crystal  space group  theory  long-wavelength refractive index  clamped-ion dielectric permittivity ε(∞)  RI at 589 nm  long-wavelength birefringence  birefringence at 589 nm  Vd
Rb3Sc(AsO4)2  P-3m1, trigonal  r2SCAN shifted to the HSE06 gap  1.70  2.88  1.72  0.007  0.007  50